## Al2SbAs (P-4m2), potassium dopant on an aluminum site (K_Al), ordered alloy
HSE06 results
nearest-neighbour distance d_NN of K (neighbour: As), charge -2: 2.92 Å
K off-site displacement, q = -2: 0.99 Å

## InAl3As4 (P-43m), potassium dopant on an indium site (K_In), ordered alloy
r²SCAN results
remark: this charge state isn't settled
nearest-neighbour distance d_NN of K (neighbour: As), charge +1: 2.93 Å
K off-site displacement, q = +1: 0.71 Å

## CuAu-ordered GaAlAs2, potassium dopant on a gallium site (K_Ga), ordered alloy
HSE06 results
remark: this charge state isn't settled
nearest-neighbour distance d_NN of K (neighbour: As), charge +2: 2.94 Å
K off-site displacement, q = +2: 0.95 Å
nearest-neighbour distance d_NN of K (neighbour: As), charge 0: 2.86 Å
K off-site displacement, q = 0: 1.04 Å
nearest-neighbour distance d_NN of K (neighbour: As), charge -1: 2.87 Å
K off-site displacement, q = -1: 0.93 Å